Calculations on TlF (Pmmn) with r2SCAN+rVV10 yield a computed bandgap of 2.15 eV.

Calculations on BaBr4Pt (I4/mcm) with rev-vdW-DF2 yield a computed bandgap of 0.97 eV.